[HSE06 hybrid DFT] V_O–2H complex near the Al2O3/Ga-terminated GaAs(001) interface, 0.1 Å into the amorphous Al2O3 from interface 1, the upper cation-terminated (001) face of GaAs against Al2O3 (remark: one site in one model; this method missed its lab check): isotropic Ga-69 hyperfine coupling constant of the atom with the largest spin density, charge state -1 = 2713.9 MHz
[HSE06 hybrid DFT] (V_N + H) near the interface of GaN(0001) with overlying Al2O3, at a depth of 6.2 Å in GaN, measured from interface 2 between its N face (000-1) and Al2O3 (remark: one site in one model; this method missed its lab check): isotropic Ga-69 hyperfine coupling constant of the atom with the largest spin density, charge state +1 = 771.8 MHz